Compound	Space group	Case	Method	Remark	Result
AlB2-type MnB2	P6/mmm	dilute Au solute	r2SCAN	it replaces B	solution energy referenced to the solute chemical potential at saturation 4.79 eV; volume change 18.5 Å³ per solute atom
ZrFe4P2	P42/mnm, #136	dilute limit of Y doping	r2SCAN	it replaces Zr	solution energy referenced to the solute chemical potential at saturation 0.50 eV; volume change 6.4 Å³ per solute atom
Nb4Ni2N	Fd-3m, #227	dilute limit of Si doping	r2SCAN	it replaces Ni	solution energy referenced to the solute chemical potential at saturation 0.01 eV; volume change 0.7 Å³ per solute atom
V8N	P42/mnm, #136	dilute limit of Al doping	r2SCAN	it replaces V	solution energy referenced to the solute chemical potential at saturation 0.55 eV; volume change 1.5 Å³ per solute atom
CaNi4Sn2	I4/mcm	dilute Pd solute	r2SCAN	it replaces Ni	solution energy referenced to the solute chemical potential at saturation 0.42 eV; volume change 6.3 Å³ per solute atom
YMg2Cu9	P63/mmc, #194	dilute limit of Ir doping	r2SCAN	it replaces Cu	solution energy referenced to the solute chemical potential at saturation 0.10 eV; volume change 3.2 Å³ per solute atom
Fe3Si	Fm-3m	dilute As solute	r2SCAN	it replaces Si	solution energy referenced to the solute chemical potential at saturation 0.59 eV; volume change 2.9 Å³ per solute atom
orthorhombic palladium monogermanide	-	dilute limit of As doping	r2SCAN	it replaces Ge	solution energy referenced to the solute chemical potential at saturation 0.33 eV; volume change 1.5 Å³ per solute atom
rock-salt titanium monocarbide	Fm-3m, #225	dilute limit of Mo doping	r2SCAN	it replaces Ti	solution energy referenced to the solute chemical potential at saturation 0.00 eV; volume change -0.3 Å³ per solute atom
molybdenum mononitride	P63/mmc, #194	dilute limit of Cr doping	r2SCAN	it replaces Mo	solution energy referenced to the solute chemical potential at saturation 0.53 eV; volume change -1.7 Å³ per solute atom; μ_solute 2.4 μB
ZrPtGe	Pnma, #62	dilute limit of Mo doping	r2SCAN	it replaces Pt	solution energy referenced to the solute chemical potential at saturation 0.81 eV; volume change 2.6 Å³ per solute atom
Ni4GeSi3	P21/m, #11	dilute limit of P doping	r2SCAN	it replaces Ge	solution energy referenced to the solute chemical potential at saturation 0.00 eV; volume change -2.9 Å³ per solute atom
Fe5Al8	I-43m, #217	dilute limit of Se doping	r2SCAN	it replaces Al	solution energy referenced to the solute chemical potential at saturation 3.16 eV; volume change 7.2 Å³ per solute atom
niobium phosphide	I41md, #109	dilute limit of Hf doping	r2SCAN	it replaces Nb	solution energy referenced to the solute chemical potential at saturation 0.56 eV; volume change 4.0 Å³ per solute atom
hexagonal hafnium diboride	-	dilute Ta_Hf	r2SCAN	-	solution energy referenced to the solute chemical potential at saturation 0.04 eV; volume change -2.7 Å³ per solute atom
Co2Ge	Pnma	dilute Cu solute	r2SCAN	it replaces Co	solution energy referenced to the solute chemical potential at saturation 0.18 eV; volume change 1.8 Å³ per solute atom
MnFeGe	P-3m1, #164	dilute limit of P doping	r2SCAN	it replaces Ge	solution energy referenced to the solute chemical potential at saturation 0.71 eV; volume change -3.6 Å³ per solute atom
vanadium aluminum carbide MAX phase	P63/mmc, #194	dilute O_C	r2SCAN	-	solution energy referenced to the solute chemical potential at saturation 1.62 eV; volume change -1.3 Å³ per solute atom
Fe4Pt	I4/m, #87	dilute limit of Cu doping	r2SCAN	it replaces Pt	solution energy referenced to the solute chemical potential at saturation 0.48 eV; volume change -3.3 Å³ per solute atom
Co2Ta9S6	P-62m	dilute Cu solute	r2SCAN	it replaces Co	solution energy referenced to the solute chemical potential at saturation 0.20 eV; volume change 0.2 Å³ per solute atom
C49 zirconium disilicide	-	dilute C_Si	r2SCAN	-	solution energy referenced to the solute chemical potential at saturation 2.64 eV; volume change -10.4 Å³ per solute atom
La3TiBi5	P63/mcm	dilute S solute	r²SCAN+rVV10	it replaces Bi	solution energy referenced to the solute chemical potential at saturation 0.91 eV; volume change -6.9 Å³ per solute atom
Zr3RuO	Cmcm, #63	dilute limit of Cu doping	r2SCAN	it replaces Ru	solution energy referenced to the solute chemical potential at saturation -0.16 eV; volume change -1.7 Å³ per solute atom
WFe2 Laves phase	-	dilute limit of S doping	r2SCAN	it replaces Fe	solution energy referenced to the solute chemical potential at saturation 1.61 eV; volume change -1.3 Å³ per solute atom
hexagonal pentaniobium trisilicide	-	dilute limit of P doping	r2SCAN	it replaces Si	solution energy referenced to the solute chemical potential at saturation 0.25 eV; volume change -2.0 Å³ per solute atom
LuPt2Si	Pnma, #62	dilute B_Si	r2SCAN	-	solution energy referenced to the solute chemical potential at saturation 0.96 eV; volume change -6.4 Å³ per solute atom
TaB	Cmcm	dilute Te solute	r2SCAN	it replaces Ta	solution energy referenced to the solute chemical potential at saturation 6.40 eV; volume change 6.5 Å³ per solute atom
TaW3	Fm-3m	dilute Zr solute	r2SCAN	it replaces Ta	solution energy referenced to the solute chemical potential at saturation 0.90 eV; volume change 2.4 Å³ per solute atom
hafnium pentatelluride	Cmcm, #63	dilute limit of Al doping	r²SCAN+rVV10	it replaces Hf	solution energy referenced to the solute chemical potential at saturation 1.47 eV; volume change 2.1 Å³ per solute atom
SrCu4Sn2	I4/mcm, #140	dilute limit of Hf doping	r2SCAN	it replaces Sr	solution energy referenced to the solute chemical potential at saturation 1.49 eV; volume change -12.7 Å³ per solute atom; μ_solute 0.5 μB
Sc4SeS2	R-3m, #166	dilute limit of Al doping	r2SCAN	it replaces Se	solution energy referenced to the solute chemical potential at saturation 1.16 eV; volume change 3.4 Å³ per solute atom
Nb3B4	Immm, #71	dilute limit of Cu doping	r2SCAN	it replaces B	solution energy referenced to the solute chemical potential at saturation 1.33 eV; volume change 7.5 Å³ per solute atom